Computed values

r²SCAN predicts that a Cl<sub>C</sub> center in 4H-silicon carbide (4H structure, charge state +3, at the carbon site coordinated by 4 silicon atoms at 1.89 Å) (remark: such values missed their lab check) has an initial-state C 1s core-level binding energy shift relative to the pristine crystal, averaged over 7 atoms at 3.1 Å from the defect center (lower value of 2 inequivalent site types at that distance) of 1.36 eV, a carbon 1s initial-state chemical shift in binding energy, referenced to the perfect lattice and averaged over the 2 atoms in the higher-valued of 2 distinct sets lying 3.1 Å from the centre of the defect of 1.39 eV and a mean initial-state C 1s binding energy shift of 3 atoms at 3.2 Å from the defect centre, relative to the pristine crystal of 1.39 eV.